| crystal | system | method | remark | result |
|---|---|---|---|---|
| h-BN-like AlN with 16.7% Lu substitution on the cation sublattice, layers constrained to be planar | ε<sub>xx</sub> = ε<sub>yy</sub> = 0% referred to the wurtzite phase's (0001) plane, one SQS realization, Al<sub>40</sub>Lu<sub>8</sub>N<sub>48</sub> | DFT (LDA) | the same calculation in HSE06 missed its lab check | computed band gap (counting any defect levels) 2.01 eV |
| lutetium-doped wurtzite Al<sub>0.83</sub>Sc<sub>0.17</sub>N (8.33% of cation sites) | zero external stress, single Al<sub>36</sub>Sc<sub>8</sub>Lu<sub>4</sub>N<sub>48</sub> SQS cell, lowest-lying free (unconstrained) switching path found, 48-f.u. cell | HSE06 on r2SCAN+rVV10 geometries | - | computed band gap (at the transition state) 4.16 eV |
| antipolar orthorhombic (Pbca) Hf0.5Zr0.5O2 with Gd on 6.25% of the cation sites and compensating vacancies on 1.56% of the O sites | clamped to the polar phase's (001) plane at +3% biaxial strain, in its own lowest orientation, one quasi-random Hf15Zr15Gd2O63 cell | r2SCAN+rVV10 | not checked against measurements; 4f levels left out | computed band gap (counting any defect levels) 3.98 eV |
| Pca2_1 HfO<sub>2</sub>:Mo with 6.25% Mo and 3.12% charge-compensating vacancies, both on the cation sublattice | stress-free, one Hf<sub>29</sub>Mo<sub>2</sub>O<sub>64</sub> SQS, homogeneous ferroelectric reversal along the tetragonal-mediated path | HSE06 on r2SCAN+rVV10 geometries | the tetragonal structure is distorted | computed band gap (at the transition state) 3.12 eV |